DFT-r2SCAN predicts that an O atom (bonded to 1 In and 2 Ga; 2.76 Å from the defect) at an O vacancy holding one H (charge +1; as H on metal; the missing O was bonded to 2 Ga and 1 Zn; nearest metals Ga at 1.9 Å, Zn at 2.7 Å, Ga at 3.1 Å, Zn at 3.2 Å and Ga at 3.3 Å) in a-InGaZnO$_{4}$ at a low density of 5.24 g/cm³ (remark: such values missed their lab check; a learned potential made the glass) has a quadrupole coupling C_Q of ¹⁷O of 4.43 MHz and a field-gradient asymmetry η of 0.44.